Simulation summary

Formula & Symmetry & Case & Method & Remark & Result \\
\hline
hydroxylated (0001) surface of hexagonal La$_{2}$O$_{3}$ with 10.0 OH groups per square nanometer & - & band of the O-H stretch of weakly hydrogen-bonded OH bonded to three La (one mode per cell) at the reacting site after the step O-H* + O-HfCl3* → (O)2HfCl2* + HCl (earlier: HfCl4 binds at O-H and loses Cl as HCl), lateral cell size 1.2 nm² & r²SCAN+rVV10 & not checked against measurements; one of several forms of this termination; the product may have lower forms & infrared intensity (per cell, field normal to the surface) 19 km/mol \\
elementary step Ir(1,3-cyclohexadiene)* → Ir* + 1,3-cyclohexadiene* over Ir(100) & - & chd: 1,3-cyclohexadiene & RPBE//rev-vdW-DF2 & the barrier may be too low, as DFT didn't follow the whole path; the saddle is mainly another motion than the bond's breaking & activation barrier from the adsorbed reactant 1.69 eV \\
indium(III) phosphide & F-43m & substitutional O on the P site at the In core of the Lomer edge dislocation, Burgers vector 1/2⟨110⟩, line along ⟨110⟩, glide plane (001), core structure: 5/7 ring, one defect per 16.7 Å of line & DFT (r2SCAN) & the crystal between the cell's cores is strongly sheared & distance from O to its nearest atom (in the bulk, charge +1) 2.35 Å; Löwdin charge of O (in the bulk, charge +1) -0.72 e \\
MgO & Fm-3m & Cu on Mg's site, charge +1, spin 1, about Oh symmetry, nucleus: O with 1 Cu at 2.03 Å and 5 Mg at 2.11 to 2.21 Å, 2.03 Å from the atom with the most spin, mean of 6 alike & DD-PBE0 on HSE06 geometries & - & isotropic ¹⁷O hyperfine coupling a -22.5 MHz; axial ¹⁷O hyperfine coupling b (A∥ = a + 2b) -13.3 MHz; quadrupole coupling eQVzz/h of ¹⁷O -4.33 MHz; net spin on the atom (in its Voronoi cell) 0.145 electrons \\
the reaction Ni(CH2CHCH2)(Cp)* → Ni(CH2CHCH2)* + (Cp)* on Ni/Si-terminated NiSi(111) precovered with 4.3 I per nm² & - & 1.16 nm² cell & RPBE//rev-vdW-DF2 & the layer rearranges into a higher form than its reference, and a lower one may exist; the clean surface was searched harder than the layer; DFT didn't follow the whole path; it binds differently on the clean surface; the clean surface's value is doubtful & energy of the transition state less that on the clean surface, both relative to the gas 1.96 eV \\
gaseous TiMe4 & - & name: tetramethyltitanium & binary-encounter-Bethe (BEB) theory on G0W0 levels//ωB97X-D3(BJ) & not checked against measurements & total electron-impact ionization cross section at 10 eV 0.116 Å²; total electron-impact ionization cross section at 12 eV 1.02 Å²; total electron-impact ionization cross section at 15 eV 3.04 Å²; total electron-impact ionization cross section at 20 eV 7.30 Å²; total electron-impact ionization cross section at 30 eV 13.0 Å²; total electron-impact ionization cross section at 50 eV 17.2 Å² \\
α-cristobalite SiO2(101) with 4.9 single silanols per nm² & - & reaction La-O-H* + Sn(NMe2)4 → La-O-Sn(NMe2)3* + HNMe2 (next cycle's ligand exchange; following O-H* + LaCp3 → O-La(C5H5)2* + CpH and then O-La(C5H5)2* + H2O → O-La(C5H5)(OH)* + CpH and then O-La(C5H5)(OH)* + H2O → O-La(OH)2* + CpH; the grafted La is bonded to two O and two OH of the surface), 1.63 nm² cell & RPBE//r²SCAN+rVV10 & not checked against measurements; the reference surface relaxed to a lower form; the starting fragment isn't quite the equation's & adsorption energy before reaction (negative if bound) 0.19 eV; reaction energy (from the separated reactants to the separated products) -0.40 eV; reaction energy (from the separated reactants to the adsorbed products, before desorption) -0.12 eV; desorption energy of the gaseous product -0.28 eV \\
the first transition state in the aqueous cleavage of the Si-N bond of SiF3-NHSiH3 (a cluster model of silicon nitride) by water & - & 6 further explicit waters, in pure water, associative path; at this point: Si-O forms and H transfer & B3LYP-D4/C-PCM & the vibrations don't confirm a saddle & Si-N distance (bond to the leaving group) 1.662 Å; magnitude of the imaginary frequency 30 cm-1; Si-O distance (forming bond) 3.325 Å; angle between the forming bond and the bond to the leaving group 64 degrees \\
the gas-phase ligand exchange ScCl3 + Si(CH3)3(N(CH3)2) → Sc(N(CH3)2)Cl2 + SiCl(CH3)3 & - & - & ωB97M-V//ωB97X-D3(BJ) & not checked against measurements; the saddle lies below the separated products & activation enthalpy at 298 K (from separated reactants, singlet path) 4.4 kJ/mol \\
polar o-Hf$_{0.5}$Zr$_{0.5}$O$_{2}$ co-doped with cation-site Y (6.25%) and anion-site H (3.12%) & - & fully relaxed (zero stress), one Hf$_{15}$Zr$_{15}$Y$_{2}$O$_{62}$H$_{2}$ SQS realization, single ferroelectric domain, Voigt axes 1 ∥ long lattice vector and 3 ∥ P counted from fluorite & DFT-LDA & not checked against measurements & piezoelectric constant d33 -3.1 pm/V; piezoelectric constant d31 -0.5 pm/V; piezoelectric constant d32 -2.5 pm/V; piezoelectric constant d15 -1.2 pm/V; piezoelectric constant d24 8.0 pm/V; piezoelectric constant d33,f of a clamped film (along c) -4.12 pm/V \\
Li on W's site in amorphous W2C & - & mean over sites & RPBE on r²SCAN geometries & not checked against measurements; a learned potential made the glass & substitution energy (against bulk Li and bulk W) -0.19 eV \\
Zn and Zr co-doped wurtzite GaN (16.7% and 16.7% of cation sites, respectively) & - & (0001) film biaxially strained by 0%, one Ga$_{32}$Zn$_{8}$Zr$_{8}$N$_{48}$ SQS, P reversal in 48 f.u., lowest path found, path unconstrained & DFT (PBEsol) & not checked against measurements & switching barrier 83.6 meV per formula unit \\
Br* on Al/Sc-terminated Al$_{3}$Sc(111) bearing 8.6 Br* per nm² & - & simulation cell of 1.16 nm² in the surface plane & rev-vdW-DF2 & - & net Bader charge on the adsorbate -0.71 e; work function change on adsorption -0.03 eV; highest harmonic wavenumber of the adsorbate 157 cm-1 \\
amorphous Ga-Zn oxide (Ga:Zn = 1:2) & - & Zn atom (bonded to 4 O; 3.80 Å from the defect) at an O vacancy (charge 0; the missing O was bonded to 1 Ga and 2 Zn; nearest metals Zn at 1.3 Å, Ga at 1.6 Å, Zn at 1.7 Å, Zn at 3.4 Å and Ga at 3.5 Å) & HSE06 on r²SCAN geometries & such values missed their lab check; a learned potential made the glass & quadrupole coupling C_Q of ⁶⁷Zn 24.0 MHz \\
diamond cubic Si & Fd-3m & Sn on Si's site next to Te on Si's site, net spin 0 μB at charge +2 and 1 μB at charge +1 & DFT (r2SCAN) & depends on the cell's size; such values missed their lab check & emission width at 0 K (electron capture at charge +2) 0.05 eV; emission width at 0 K (hole capture at charge +1) 0.06 eV \\
transition state for gas-phase ligand exchange between RhH(CO)$_{4}$ and In(CH$_{3}$)$_{3}$ to give Rh(CH$_{3}$)(CO)$_{4}$ and InH(CH$_{3}$)$_{2}$ & - & singlet pathway & ωB97X-D3(BJ) & - & In-H distance (forming bond) 1.81 Å; In-H Mayer bond order (forming bond) 0.60 \\